Simulation summary

α-cristobalite SiO2(101) with a trimethylsiloxy grafting density of 2.4 nm⁻² and 2.4 OH groups per nm², band of the rock of CH3 bonded to Si (mixed with the motion of the slab's own bonds; the highest in wavenumber of 3 such; 4 modes per cell) at the reacting site before the step O-H* + HfCl4 → O-HfCl3* + HCl, 1.6 nm² supercell | rev-vdW-DF2 (remark: such values missed their lab check in r2SCAN+rVV10; one of several forms of this termination; less sure, as it couples to atoms that were held) | intensity-weighted harmonic frequency ΣI_iω_i/ΣI_i: 800 cm^-1